Simulation summary

formula & symmetry & system & theory & remark & result \\
\hline
Ta5Rh & P4/mmm, no. 123 & (110) facet, thickness t = 4.6 Å & DFT-PBEsol & - & γ_surf 2.70 J/m^2 \\
Ta2NbWC2 & P3m1, no. 156 & (11-20) facet, thickness t = 7.7 Å & DFT-r2SCAN & - & γ_surf 3.57 J/m^2 \\
Li2MnZrSe4 & P2/m, no. 10 & neutral Zr vacancy (VZr), supercell size: 32 atoms & DFT-r2SCAN & not the ground state & density of states N(E) averaged over approximately EF ± 0.4 eV 0.284 states/eV per atom; spin polarization around the Fermi energy 83.97 %; total spin magnetic moment of the cell 16 μ_B; maximum local spin moment 4.108 μ_B \\
Sr2Zn3 & Cmce, no. 64 & (110) facet, thickness t = 9.9 Å & DFT-r2SCAN & - & electron work function 2.65 eV \\
MgLa9Sn2 & P4/mmm, no. 123 & neutral native La interstitial (La_i), 24-atom supercell, referenced to the pure elements & r2SCAN-L & doubtful: it includes the strain energy of another functional's geometry & E_form 1.82 eV \\
Ga3Bi & P63/mmc, no. 194 & (0001) facet, thickness t = 9.2 Å & DFT-r2SCAN & - & electron work function 4.23 eV \\
Sr3Al2Ge2 & Immm, no. 71 & (010) facet, thickness t = 7.2 Å & HISS & - & electron work function 3.35 eV \\
ordered WS1.5Se0.5 & P21/m, no. 11 & 2D sheet, 2L & r2SCAN+D3(BJ) & - & cleavage energy 0.47 J/m^2 \\
YNi2GeP & I4mm, no. 107 & - & PBEsol+DMFT & - & largest paramagnetic-state d-shell local moment at long times 0.036 μ_B; largest equal-time local magnetic moment of any d shell 0.972 μ_B \\
Hf3Si2 & P4/mbm, no. 127 & - & vdW-DF3-opt2 & - & density of states N(E) averaged over approximately EF ± 0.4 eV 0.670 states/eV per atom \\
RhPCl2 & - & 2D sheet & HSE03 & - & calculated maximum gap around the Fermi energy 2.975 eV; calculated energy of the lowest unoccupied state relative to the highest occupied state 2.975 eV \\
ordered W0.2Mo0.8S2 & Cm, no. 8 & 2D sheet, 2L & rVV10 & - & average electron effective mass 0.47 m0 \\
BaN3Cl & P21/m, no. 11 & (010) facet, thickness t = 4.4 Å & PET-MAD-S 1.6 (machine-learned potential) & - & γ_surf 0.31 J/m^2 \\
YNi4Zn8 & C2/m, no. 12 & - & DFT-HSE06 & - & density of states N(E) averaged over approximately EF ± 0.4 eV 0.388 states/eV per atom \\
Fe8CoNi & P3m1, no. 156 & - & DFT-PBEsol & - & formation energy 0.00 eV per atom \\
MgCdTe2 & Pmn21 & neutral Cd vacancy, 32-atom cell, from the pure elements & DFT-r2SCAN & - & E_form 3.38 eV \\
ordered Mg1.5Cd0.5Ge & Pn-3m, no. 224 & - & PET-OMat-S (machine-learned potential) & - & K0 44 GPa \\
NbRu2Fe & P4/mmm, no. 123 & (110) facet, thickness t = 8.8 Å & DFT-HSE06 & - & net spin moment 1.15 μB per atom \\
V3Mo2 & R-3m, no. 166 & (11-20) facet, thickness t = 6.3 Å & r2SCAN+SOC & - & density of states N(E) averaged over approximately EF ± 0.2 eV 1.257 states/eV per atom \\
TaNb2WS8 & P-6m2, no. 187 & - & r2SCAN+rVV10+SOC & - & density of states N(E) averaged over approximately EF ± 0.4 eV 0.503 states/eV per atom \\
Zr4Ti3N7 & P-1 & neutral Ti-on-Zr antisite (site 1 of 2), 28-atom cell, from the pure elements & MS1 & doubtful: it includes the strain energy of another functional's geometry & E_form 0.14 eV \\
ordered Mg0.5Zn0.5S0.5Se0.5 & R3m, no. 160 & (11-20) facet, thickness t = 4.0 Å & DFT-r2SCAN & - & CBM depth below vacuum 2.99 eV \\
kesterite Cu2ZnGeS4 & I-4 & In substituting for Cu (site 1 of 2), 1 in 8 & MACE-MPA-0 (machine-learned potential) & - & energy of substitution 1.00 eV \\
LiReO3 & R3c & (11-20) surface, 5.1 Å film & DFT-PBEsol & - & γ_surf 1.25 J/m^2 \\